DFT results

r²SCAN gives ZrTiSe4 (P2/m, #10) an average Se 3d5/2 screening shift of 0.15 eV.

r²SCAN gives ScAl2Se3Br2 (P-3m1, #164) (element: Se) an average Se 3d5/2 screening shift of 1.04 eV.